{"compound": "K2NiF4-type Rb2NiF4", "system": "iron replacing nickel (Fe_{Ni}), 1 in 4", "method": "r2SCAN meta-GGA", "calculated largest eigenvalue gap in the neighborhood of the Fermi level [eV]": 2.057}
{"compound": "Cd3HgTe4", "space_group": "No. 38", "experiment": "Cd0.75Hg0.25Te (alloy, F-43m): optical gap = 1.15 eV (film, electrodeposited as x = 0.72, annealed at 300 C with Hg loss, optical absorption)", "method": "HSE06 hybrid DFT", "calculated largest eigenvalue gap in the neighborhood of the Fermi level [eV]": 0.958, "calculated energy gap between occupied and unoccupied states [eV]": 0.958}